Task: estimate the HSE result for Co on In's site in InAl7N8 (Cm) (an ordered alloy) (remark: less sure for a partly filled d or f shell; the host's gap may be too narrow; this method missed its lab check).
Answer: charge-state transition level (+/0) referenced to the VBM 0.51 eV, charge-state transition level (+/0) under the CBM 4.04 eV, charge-state transition level (0/−) referenced to the VBM 2.08 eV and charge-state transition level (0/−) under the CBM 2.47 eV

Task: estimate the r²SCAN result for a vacancy of P in zinc-blende GaP (F-43m) (in its lowest form at each charge) (remark: not checked against measurements).
Answer: charge-state transition level (+/−) referenced to the VBM 0.87 eV, ∂(ε(+1/-1) − E_VBM)/∂P -43 meV/GPa and pressure coefficient of EC − ε(+1/-1) 24 meV/GPa

Q: What does r²SCAN give for N_O in amorphous In-Ga-Zn-O (In:Ga:Zn = 5:1:3) (at an O site originally bonded to Zn at 1.91 Å, Zn at 1.98 Å, In at 2.16 Å, In at 2.23 Å) (remark: a learned potential made the glass; not checked against measurements, and a related check on crystals missed; one site in one model)?
A: The charge-state transition level (+/−) referenced to the VBM is 0.34 eV.

Q: What does rev-vdW-DF2 give for C on Se's site in free-standing monolayer InSe (remark: such values missed their lab check)?
A: The charge-state transition level (+/0) referenced to the VBM is -0.10 eV, the charge-state transition level (+/0) under the CBM is 1.56 eV, the CTL (+1/0) w.r.t. vacuum is -6.26 eV, the charge-state transition level (0/−) referenced to the VBM is 1.35 eV, the charge-state transition level (0/−) under the CBM is 0.11 eV and the CTL (0/-1) w.r.t. vacuum is -4.81 eV.

Q: What does rev-vdW-DF2 give for F on S's site in free-standing monolayer 1T-SnS2 (remark: depends on the cell's size; a carrier spreads over the cell; such values missed their lab check)?
A: The charge-state transition level (+/0) referenced to the VBM is 1.09 eV, the charge-state transition level (+/0) under the CBM is 0.39 eV and the CTL (+1/0) w.r.t. vacuum is -5.85 eV.

Q: What does HSE give for free-standing 2H-WSe2 monolayer with an Ni interstitial inside the layer (remark: the same atoms are lower as another defect; a charge is only barely stable; such values missed their lab check)?
A: The charge-state transition level (0/−) referenced to the VBM is 2.07 eV, the charge-state transition level (0/−) under the CBM is 0.01 eV and the CTL (0/-1) w.r.t. vacuum is -3.41 eV.

Task: estimate the DD-RSH-CAM result for As on Ga's site in alpha-Ga2O3 (R-3c) (remark: the host's gap may be too wide).
Answer: charge-state transition level (2+/0) referenced to the VBM 4.56 eV and charge-state transition level (2+/0) under the CBM 1.34 eV

Q: What does dielectric-dependent range-separated hybrid r2SCAN give for isolated indium adatom on an unsupported 2H-MoSe2 monolayer (remark: the defect holds the carrier little better than the perfect sheet does; such values missed their lab check)?
A: The charge-state transition level (0/−) referenced to the VBM is 2.48 eV, the charge-state transition level (0/−) under the CBM is -0.04 eV and the CTL (0/-1) w.r.t. vacuum is -3.51 eV.